## CuNi (Pm-3m)
PET-OMat-S (machine-learned potential) results
volume per atom: 11 Å³ per atom

## MoWSSe3 (P21/m), pressure: 0.5 GPa
GW (G0W0 from PBE) results
computed Eg^dir: 1.621 eV

## C2H2N2O (Pnma), pressure: 3 GPa
GW (G0W0 from HSE06) results
computed Eg^dir: 7.372 eV

## CrTaTi (Imma)
PBEsol+DMFT results
computed energy gap: 0.0 eV

## TiMnF6 (R-3)
LDA+U results
largest local magnetic moment (spin contribution): 4.530 μ_B

## Ti2RuNi2Ag5 (P4/mmm)
r²SCAN results
net spin moment: 0.4 μB/atom

## K2TeCl4I2 (I4/mmm)
DD-RSH-CAM results
computed Eg^dir: 3.485 eV

## Bi2CdMgLi2 (P-4m2)
LDA results
heat of formation: -0.3 eV atom⁻¹

## Bi2PbS4 (Cmcm)
MS-B86bl results
CBM effective mass: 0.20 mₑ

## CdNi4Y (F-43m)
PET-OMat-S (machine-learned potential) results
remark: without LO-TO splitting
top zone-centre optical mode: 292 1/cm

## In2Ga3P4Sb (Cm)
rSCAN results
remark: doubtful: it includes the strain energy of another functional's geometry
heat of formation: -0.4 eV atom⁻¹

## Al2TaTi3N2 (P-6m2)
PBEsol results
volume per atom: 13 Å³ per atom

## RhFeBaO6 (P312), pressure: 1.5 GPa
vdW-DF-cx results
remark: doubtful
density of states N(E) averaged over approximately EF ± 0.2 eV: 0.284 states/eV per atom
spin polarization near EF: 32.59 %
largest local magnetic moment (spin contribution): 1.797 μ_B

## La9Co2NiBi3 (P-3m1), +2.4% uniaxial strain along [1-100], other dimensions held
PBEsol results
strain energy: 4.126 meV per atom
σ (uniaxial, tension positive): 1.795 GPa

## Al2SrP2 (P63/mmc)
HSE06 results
computed energy gap: 0.7 eV

## GaCo4Mn3 (P4/mmm)
PBEsol results
net spin moment: 1.5 μB/atom